First-principles data

Q: What does r2SCAN+rVV10 give for initially bare InP(110), after adsorbing 10.9 F per nm² (1.47 nm² cell) (remark: a rebuilt layer, which a real surface needn't reach; from a provisional projection)?
A: The average In-P back-bond ICOHP before surface modification (bonds that stay intact, surface In that receives 2 added F) is -4.61 eV and the mean ICOHP per intact In–P back bond in the modified surface, surface In carrying 2 added F is -4.91 eV.